Calculated properties

a-SiO2 surface at a coverage of 4.1 OH/nm², band of the C-C stretch of CH bonded to two C (mixed with the bend of CH bonded to two C; the highest in wavenumber of 4 such; 2 modes per cell) at the reacting site after the step O-H* + SiPh(OMe)3 → O-SiPh(OMe)2* + MeOH, 1.5 nm² per periodic cell / r2SCAN+rVV10 (remark: one small patch, and a learned potential made the glass; the product may have lower forms) / proportion of the band due to the named motion 68 %
bare (110)-oriented Mo, band of the symmetric stretch of H bonded to B and Mo (mixed with the antisymmetric stretch of H bonded to B and Mo; the highest in wavenumber of 3 such; one mode per cell) at the reacting site after the step BH3 → BH2* + H*, 1.1 nm² per periodic cell / r2SCAN+rVV10 (remark: the product may have lower forms) / proportion of the band due to the named motion 64 %
Si(001)-2×1 surface without adsorbates, band of the rock of GeH2 bonded to Ge (mixed with the wag of H bonded to Ge and Si; rock of GeH2 bonded to two Ge; one mode per cell) at the reacting site after the step Ge2H6(g) → Ge2H5* + H* (at the two atoms of one dimer (bare Ge and bare Ge)), 2.4 nm² per periodic cell / r2SCAN+rVV10 (remark: the product may have lower forms) / proportion of the band due to the named motion 33 %
AlN(10-10) passivated with one OH group on every outermost Al and one H atom on every outermost N, band of the bend of OH bonded to Al (2 modes per cell) at the reacting site after the step O-H* + HfCl4 → O-HfCl3* + HCl, 0.9 nm² per periodic cell / r2SCAN+rVV10 (remark: the product may have lower forms) / proportion of the band due to the named motion 75 %
a-InGaZnO4 surface at a coverage of 6.9 OH/nm², band of the bend of OH bonded to Ga and In (mixed with the bend of OH bonded to two Zn; the 3rd highest in wavenumber of 3 such; 2 modes per cell) at the reacting site before the step O-H* + O-SiH2(NEt2)* → (O)2SiH2* + HNEt2 (earlier: SiH2(NEt2)2 binds at O-H and loses NEt2 as HNEt2), 1.2 nm² per periodic cell / r2SCAN+rVV10 (remark: one small patch, and a learned potential made the glass) / proportion of the band due to the named motion 71 %
hydroxylated α-Al2O3(0001), with 15.3 bridging OH per nm², band of the symmetric Al-O stretch of OH bonded to two Al (one mode per cell) at the reacting site after the step O-H* + (O)2HfCl2* → (O)3HfCl* + HCl (earlier: HfCl4 binds at O-H and loses Cl as HCl, then the grafted group loses Cl as HCl to another O-H), 1.4 nm² cell / r2SCAN+rVV10 (remark: the product may have lower forms; less sure, as it couples to atoms that were held) / proportion of the band due to the named motion 44 %
β-Si3N4(0001) with 6.0 NH2 and 6.0 NH per nm², band of the skeletal bend at C bonded to O and Ru (mixed with the skeletal bend at Ru bonded to six C and N; 2 modes per cell) at the reacting site after the step Ru(dmbd)(CO)3 → Ru(dmbd)(CO)2* + CO (dmbd = 2,3-dimethylbutadiene), 1.5 nm² cell / r2SCAN+rVV10 (remark: the product may have lower forms; less sure, as it couples to atoms that were held) / proportion of the band due to the named motion 24 %
bare (111)-oriented Ir, band of the in-plane vibration of H bonded to three Ir (mixed with the wag of SiH2 bonded to three Ir; the higher in wavenumber of 2 such; one mode per cell) at the reacting site before the step SiH3* → SiH2* + H* (earlier: SiH4 dissociates at its bond to H), 1.0 nm² per periodic cell / r2SCAN+rVV10 (remark: one H had left the Si atom beforehand, which the equation doesn't show) / proportion of the band due to the named motion 66 %
bare Ru(0001), band of the umbrella of CH3 bonded to N (mixed with the antisymmetric deformation of CH3 bonded to N; 2 modes per cell) at the reacting site before the step NMe2* → MeN=CH2* + H* (earlier: NMe2 is adsorbed alone), 1.0 nm² cell / r2SCAN+rVV10 / proportion of the band due to the named motion 78 %
hydroxylated monoclinic ZrO2(-111), with 4.5 bridging OH per nm², band of the Hf-Cl stretch of Cl bonded to Hf (mixed with the antisymmetric Zr-O stretch of O bonded to Hf and two Zr; one mode per cell) at the reacting site after the step O-H* + HfCl4 → O-HfCl3* + HCl, 1.3 nm² cell / r2SCAN+rVV10 (remark: the product may have lower forms; less sure, as it couples to atoms that were held) / proportion of the band due to the named motion 47 %
hydroxylated monoclinic HfO2(-111), with 2.3 terminal OH and 2.3 bridging OH per nm², band of the Zr-O stretch of OH bonded to Hf and Zr (mixed with the bend of OH bonded to Hf and Zr; one mode per cell) at the reacting site after the step O-H* + ZrCl4 → O-ZrCl3* + HCl, 1.3 nm² cell / r2SCAN+rVV10 (remark: the product may have lower forms; less sure, as it couples to atoms that were held) / proportion of the band due to the named motion 37 %
bare (110)-oriented W, band of the rock of CH3 bonded to C (mixed with the C-C stretch of CH3 bonded to C; the lower in wavenumber of 2 such; one mode per cell) at the reacting site after the step EtSH → SEt* + H* (EtSH dissociates at a bond to H), 1.1 nm² per periodic cell / r2SCAN+rVV10 (remark: the product may have lower forms) / proportion of the band due to the named motion 48 %
hydroxylated h-La2O3(0001) slab carrying 10.0 OH groups per nm², band of the bend of OH bonded to three La (the 3rd highest in wavenumber of 4 such; 3 modes per cell) at the reacting site after the step O-H* + O-HfCl3* → (O)2HfCl2* + HCl (earlier: HfCl4 binds at O-H and loses Cl as HCl), 1.2 nm² per periodic cell / r2SCAN+rVV10 (remark: one of several forms of this termination; the product may have lower forms; less sure, as it couples to atoms that were held) / proportion of the band due to the named motion 69 %